{"compound": "AlN(0001) with 0.75 ML NH2 + 0.25 ML NH3 on the surface Al atoms", "system": "reaction N-H* + MoF6 → N-MoF5* + HF, simulation cell cross-section 1.00 nm²", "method": "ωB97M-V//r2SCAN+rVV10", "remark": "r2SCAN+rVV10 missed its lab check on barriers; a lower path may exist; a proton moves first, over the path's highest saddle; other bonds change too; the polar slab has an unscreened field", "transition-state energy (relative to the separated reactants, after a proton's move) [eV]": -0.99}
{"compound": "solution-phase equilibrium [Si(OH)3(H2O)2]⁺ ⇄ [Si(OH)4] + H⁺ + H2O (solvent: water)", "method": "LC-ωPBE-D3(BJ)/SMD//B3LYP-D4 with no outer waters and a literature proton hydration energy", "remark": "the same calculation in ωB97M-V/SMD missed its lab check; the method's mean absolute error on like measurements is 4.1 log units", "−log K_a at 25 °C": -14.8}